[r2SCAN+rVV10] Ra₂Hg₂Pb (Immm): total magnetic moment per atom = 0.0 μB per atom
[r2SCAN+rVV10] Cs3CdI5 (I4/mcm): total magnetic moment per atom = 0.0 μB per atom
[r2SCAN+rVV10] Na₂Si₂O₅ (sodium disilicate) (Ccc2): total magnetic moment per atom = 0.0 μB per atom
[r²SCAN] AuSbBr₄ (C2): total magnetic moment per atom = 0.0 μB per atom
[r2SCAN+rVV10] ScZrTe₂ (P-3m1): total magnetic moment per atom = 0.0 μB per atom
[GGA-PBEsol] Li₂RhH₃ (Immm): total magnetic moment per atom = 0.0 μB per atom
[DFT-LDA] SrRuSi (P4/nmm): total magnetic moment per atom = 0.0 μB per atom
[r2SCAN+rVV10] K₂Ti₂O₅ (potassium dititanate) (C2/m): total magnetic moment per atom = 0.0 μB per atom
[r2SCAN+rVV10] cubic tantalum monocarbide: total magnetic moment per atom = 0.0 μB per atom
[r²SCAN] LuNiOsH₆ (R3m) (remark: the magnetic order is undecided): total magnetic moment per atom = 0.0 μB per atom
[r²SCAN] LaRu2Ge2 (I4/mmm): total magnetic moment per atom = 0.0 μB per atom
[DFT-LDA] K₂ZnSiO₄ (I-4): total magnetic moment per atom = 0.0 μB per atom
[GGA-PBEsol] LiTiO2 (I41/amd): total magnetic moment per atom = 0.0 μB per atom
[r2SCAN+rVV10] Li₂AlTeI₃ (Cm): total magnetic moment per atom = 0.0 μB per atom
[GGA-PBE] Ba₂MgSi (P4/nmm): total magnetic moment per atom = 0.0 μB per atom
[r²SCAN] Li₂BaGeO₄ (P3₁21): total magnetic moment per atom = 0.0 μB per atom